| compound | symmetry | case | functional | result |
|---|---|---|---|---|
| Co₂Hf | Fd-3m, cubic | Hᵢ× defect, 24-atom supercell | PBEsol | largest shift of a host atom 0.093 Å |
| Ti₂ZrN₃ | P-3m1, trigonal | V_Zr× defect, 24-atom supercell | LDA | density of states within about 0.4 eV of the Fermi level 0.351 states/eV per atom |